{"compound": "chlorine-terminated germanium (100) in the 2×1 reconstruction (one Cl at each end of every dimer)", "system": "one impact of a neutral 25 eV Ar atom, incident along the normal, on a line that passes 0.71 Å from Ge 2.6 Å below the top and 1.29 Å from Ge 4.0 Å below the top, slab at 0 K", "method": "r²SCAN molecular dynamics", "remark": "one trajectory, not a mean", "maximum depth d_max of Ar below the topmost host atom (negative above it) [angstrom]": 1.19, "nearest approach of the impinging particle to any chlorine atom [angstrom]": 2.46, "nearest approach of the impinging particle to any germanium atom [angstrom]": 1.58, "peak recoil kinetic energy of any single Ge atom in the slab [eV]": 11.70, "peak recoil kinetic energy of any single Cl atom in the slab [eV]": 0.42}
{"compound": "Si(111), with one H on each top Si atom, after 5.2 exchanges per nm² of H for F", "system": "one impact of a neutral 25 eV Ar atom, incident along the normal, aimed at a point 0.1 Å from the highest Si atom, on a line that passes 0.10 Å from H 1.5 Å above the top and 0.10 Å from Si at the top, slab at 0 K", "method": "r²SCAN molecular dynamics", "remark": "one trajectory, not a mean", "maximum depth d_max of Ar below the topmost host atom (negative above it) [angstrom]": 0.00, "nearest approach of the impinging particle to any fluorine atom [angstrom]": 2.85, "nearest approach of the impinging particle to any hydrogen atom [angstrom]": 1.26, "nearest approach of the impinging particle to any silicon atom [angstrom]": 1.94, "peak recoil kinetic energy of any single Si atom in the slab [eV]": 6.86, "peak recoil kinetic energy of any single F atom in the slab [eV]": 0.27}